formula, space group, case, method, result
tetragonal ordered SrCu₂Sb₁.₅As₀.₅, P-4m2, -, r²SCAN, mean interband ε2 from 800 to 2500 nm 18
monoclinic Cu₂Sn₃Cl₈, C2/m, -, r²SCAN+rVV10, mean Bader basin volume (Cu) 13.9 Å³; mean Bader basin volume (Sn) 22.6 Å³; mean Bader basin volume (Cl) 29.9 Å³
BaCa2In6O12, P-6, -, r²SCAN, energy of formation -2.24 eV/atom
tetragonal CrNi₅Zn₄, P4/mmm, -, r²SCAN, plasma frequency 3.13 eV; rms Fermi velocity 3.07 ×10⁵ m/s; resistivity times mean free path 19.2 ×10⁻¹⁶ Ω m²; lowest plasma frequency 3.11 eV; highest plasma frequency 3.14 eV; resistivity times mean free path along best axis 18.1 ×10⁻¹⁶ Ω m²
Ba3SrPtBi2, Immm, -, HSE06, calculated band gap 0.77 eV
YB6, Pm-3m, -, r²SCAN, interband ε2 (0.5 eV) 5.4; interband ε2 (0.75 eV) 1.6; interband ε2 (1 eV) 0.63; interband ε2 (1.25 eV) 0.38; interband ε2 (1.5 eV) 0.42; interband ε2 (2 eV) 0.66
TlOsOCl4, C2/m, -, HSE06, sizes of the largest moments within atomic spheres (Os) 1.03 μB
orthorhombic AgBiSnSe₄, Imma, -, r²SCAN+rVV10, energy of formation -0.34 eV/atom
tetragonal V₄W₄Mo, I4/mmm, -, r²SCAN, mean Bader basin volume (V) 11.6 Å³; mean Bader basin volume (W) 17.7 Å³; mean Bader basin volume (Mo) 15.0 Å³
double perovskite barium gadolinium niobate, I4/m, -, r²SCAN, "electrons per atom (filled shells, Ba 5p) 5.9; band centre from the valence band top (filled shells, Ba 5p) -10.77 eV; electrons per atom (filled shells, Gd 5d) 1.3; band centre from the valence band top (filled shells, Gd 5d) -2.38 eV; electrons per atom (filled shells, Gd 4f) 7.1; band centre from the valence band top (filled shells, Gd 4f) -1.80 eV"
Li2MnInS4, P2/m, -, r²SCAN, mean Bader charge (Li) 0.90 e; mean Bader charge (Mn) 1.37 e; mean Bader charge (In) 1.47 e; mean Bader charge (S) -1.16 e
YIr2Ga5, Immm, 193Ir Mössbauer spectrum, r²SCAN, isomer shift against Ir metal (Ir) 0.55 mm/s